Calculated properties

Within transition-state theory on r²SCAN+rVV10, the reaction O-H* + Hf(OtBu)4 → O-Hf(OtBu)3* + tBuOH (Hf(OtBu)4 = tetrakis(tert-butoxo)hafnium) at a full inhibitor layer of (dimethylamino)trimethylsilane (bound by SiMe3(NMe2) + H* → SiC3H9* + C2H7N; 2.8 per nm²) on amorphous SiO2 with 4.1 OH per nm² (1.45 nm² cell, gas at 10 Pa) (remark: not checked against measurements; from a constrained structure, not a true saddle; one patch of a glass that a learned potential made; the slab has a lower form; with estimated vibrations) is found to have a log10 of the net rate per site in s⁻¹ at 150 °C, ignoring competing reactions of -25.1, a log10 of the net rate per site in s⁻¹ at 250 °C, ignoring competing reactions of -21.9 and a log10 of the net rate per site in s⁻¹ at 350 °C, ignoring competing reactions of -19.7.